| compound | case | theory | remark | result |
|---|---|---|---|---|
| H-terminated Si(111) with one H per top-layer Si atom | etch step (*Si)GeCl3 + HF(g) → *SiH + GeCl3F(g) (HF breaking the last Ge-Si back bond), surface unit cell of 1.15 nm² | rev-vdW-DF2//r2SCAN+rVV10 | not checked against measurements | adsorption energy of the reactant in the initial state, negative when bound -0.24 eV; ΔE_rxn (separated reactants → separated products) 0.40 eV; reaction energy with products still adsorbed, relative to the separated reactants 0.15 eV; energy to desorb the gaseous product 0.24 eV |
| In-Ga-Zn oxide (amorphous, 1:2:1 metal atomic ratio) | O atom (bonded to 2 In and 1 Zn at 1.91 to 2.09 Å), no defects, quench #4 | LAK on r2SCAN geometries | such values missed their lab check; a learned potential made the glass | C_Q(¹⁷O) 5.31 MHz |
| gaseous Sn(OH)⁺ | singlet, cation of: hydroxotin | ωB97X-D3(BJ) | - | harmonic normal-mode frequency no. 1 of 4 counted from the lowest 89 1/cm; harmonic normal-mode frequency no. 2 of 4 counted from the lowest 93 1/cm; harmonic normal-mode frequency no. 3 of 4 counted from the lowest 778 1/cm; harmonic normal-mode frequency no. 4 of 4 counted from the lowest 3904 1/cm |
| Cl substituting for Sc at the Σ11 (113)[1-10] symmetric tilt grain boundary in L12 Al3Sc | solute coverage of 0.9 nm⁻² | LAK + Landauer transport | the same calculation in r2SCAN missed its lab check on pure metals' clean boundaries; may not be converged | ΔRA relative to the clean boundary -0.17 fΩ m²; specific resistance (resistance × area) 1.60 fΩ m²; average electron reflection coefficient 47.8 %; Landauer G/A 0.2979 ×10¹⁵ S/m² |
| monoclinic hafnium oxide | La-for-Hf substitution neighboring an O vacancy, charge -2, spin 1/2, on the O site with 3 Hf at a mean 2.08 Å, about C1 symmetry, nucleus: Hf with 6 O at 2.03 to 2.31 Å, 3.24 Å from the atom with the most spin | PBEsol on HSE06 geometries | - | N↑ − N↓ in the atom's Voronoi cell 0.043 electrons |
| Pca2_1 ZrO2:La with 6.25% La on the cation sublattice and 1.56% compensating plus 3.12% uncompensated V_O on the O sublattice | no applied stress, random alloy modelled by one Zr30La2O61 SQS, single-domain, axis convention: 1 the longest axis, 3 parallel to P on the fluorite-referenced branch | HSE | not checked against measurements | d33 -2.5 pm/V; d31 -3.7 pm/V; d32 -2.7 pm/V; d15 -4.1 pm/V; d24 6.3 pm/V; d33,f piezo coefficient of a clamped thin film (c-axis direction) -4.47 pm/V |
| wurtzite-structured AlN(0001) thin film with zirconium (0001) top and bottom electrodes shorted together | 8 cation planes thick, hcp Zr strained to fit the film, single domain, planes counted from the interface that the polarization points away from | r2SCAN+rVV10 | not checked against measurements; an electrode reconstructed; an interface reacted | g(EF) for cation layer 1 0.057 per eV per cation; g(EF) for cation layer 2 0.0036 per eV per cation; g(EF) for cation layer 3 0.00025 per eV per cation; g(EF) for cation layer 4 2.9e-05 per eV per cation; g(EF) for cation layer 5 9.6e-05 per eV per cation; g(EF) for cation layer 6 0.00061 per eV per cation |
| atomic Br adsorbed on bare CoSi2(111), ending in a Si-Co-Si trilayer | 0.91/nm² coverage | rev-vdW-DF2 | not checked against measurements | binding energy to the surface (negative if bound) -2.90 eV; adsorption energy referenced to half a gas-phase Br2 molecule -1.66 eV |
| bilayer of WSSe (Se-W-S from the bottom) on MoSSe (S-Mo-Se from the bottom) in AbA CaC stacking | site letters run upward, cations lowercase and anions uppercase, layers constrained to equal in-plane lattice constants | rev-vdW-DF2 with spin-orbit coupling | not checked against measurements | calculated E_gap 1.2 eV |
| In-Ga-Zn oxide (amorphous, 1:1:2 metal atomic ratio) | O atom (bonded to 2 In and 2 Zn at 2.02 to 2.21 Å), no defects, quench #6 | LAK on r2SCAN geometries | such values missed their lab check; a learned potential made the glass | C_Q(¹⁷O) -3.36 MHz |
| gaseous Sb(SiH3)3 | name: tris(silyl)antimony | ωB97M-V//ωB97X-D3(BJ) | not checked against measurements | VIE 8.86 eV; ionization energy (adiabatic) 7.83 eV; adiabatic electron affinity EA_ad 0.23 eV; anion vertical electron detachment energy (VEDE) 1.51 eV |
| the gas-phase dissociation AlMeCl2⁻ → AlMeCl⁻ + Cl | - | ωB97M-V//ωB97X-D3(BJ) | not checked against measurements | 0 K dissociation energy 4.28 eV |